According to HSE06, a Bᵢ center in α-quartz SiO₂ (charge +2, spin 1/2, about C1 symmetry, nucleus: O with 1 B at 1.52 Å and 2 Si at 1.70 to 1.75 Å, 1.52 Å from the atom with the most spin) (remark: this charge is never the stable one) has a Fermi contact hyperfine coupling a_iso of ¹⁷O of -45.9 MHz, a ¹⁷O dipolar hyperfine coupling T (A∥ = a_iso + 2T) of -8.13 MHz, a nuclear quadrupole coupling constant of ¹⁷O of 6.50 MHz, a nuclear quadrupole coupling asymmetry η of 0.30, an atomic spin population (Voronoi partitioning) of 0.052 electrons and a s-orbital spin population in the atom's PAW sphere of 0.005 electrons.